* Ag2SnF6 (P42/mnm): DFT-r2SCAN nearest neighbours (Sn–F) 1.97 Å, nearest neighbours (Ag–F) 2.40 Å
* Bi4SiSe7 (P-3m1, trigonal): r2SCAN+rVV10 nearest neighbours (Si–Se) 2.78 Å, nearest neighbours (Bi–Se) 2.84 Å
* GeVF4 (Pmn21, orthorhombic): r2SCAN+U nearest neighbours (V–F) 2.01 Å, nearest neighbours (Ge–F) 2.03 Å
* Nb2SrO4 (Pbcm, orthorhombic): DFT-r2SCAN nearest neighbours (Nb–O) 2.11 Å, nearest neighbours (Sr–O) 2.40 Å
* ZrBaTeO6 (P-31c, trigonal): DFT-r2SCAN nearest neighbours (Te–O) 1.93 Å, nearest neighbours (Zr–O) 2.11 Å, nearest neighbours (Ba–O) 2.73 Å
* BeHg3Te4 (P-43m, cubic): r2SCAN+rVV10 nearest neighbours (Be–Te) 2.47 Å, nearest neighbours (Hg–Te) 2.82 Å
* U3CaK4O12 (Im-3m, cubic): DFT-r2SCAN nearest neighbours (U–O) 1.95 Å, nearest neighbours (Ca–O) 2.35 Å, nearest neighbours (K–O) 3.04 Å
* Tl2C2O4 (P21/c): DFT-r2SCAN nearest neighbours (C–O) 1.26 Å, nearest neighbours (Tl–O) 2.67 Å